Calculations on an O atom (bonded to 1 In and 2 Ga; 2.53 Å from the defect) at interstitial H (charge +1; as a hydroxyl; nearest metals Zn at 2.3 Å, Zn at 2.4 Å, In at 2.5 Å, Ga at 2.7 Å and Ga at 3.4 Å) in a-InGaZnO4 at a low density of 5.53 g/cm³ with r2SCAN (remark: such values missed their lab check; a learned potential made the glass) yield a ¹⁷O quadrupolar coupling constant C_Q of 4.64 MHz and a quadrupole asymmetry parameter η of 0.72.